At the HSE06 at r²SCAN's lattice level, the Cᵢ–B_Si complex in diamond cubic silicon [Fd3̄m, No. 227] (charge 0, C2v symmetry, local vibrational mode: the 3rd highest of 4, an asymmetric Si-B-Si stretch) shows a vibrational wavenumber in the harmonic approximation using a cell with 64 sites and a single k point of 681 cm^-1.